Calculated properties

PW6B95-D3(BJ)//ωB97X-D3(BJ) run on the gas-phase oxidative addition CoH(PF3)3 + Si2H6 → CoH(SiH3)2(PF3)3 (remark: the same calculation in ωB97M-V missed its lab check on activation energies) finished: Δ‡H at 298 K (singlet PES, referenced to separated reactants) = -29.2 kJ mol⁻¹
HSE06 hybrid DFT run on silicon vacancy (V_Si) in the vicinity of the Si(111)-SiO₂ interface, 3.8 Å from interface 2 into the Si, bonded to 4 Si atoms (remark: one site in one model) finished: integrated spin density in charge state -2 = 0.00 μ_B, shortest Si-Si distance across the vacancy in charge state -2 = 2.56 Å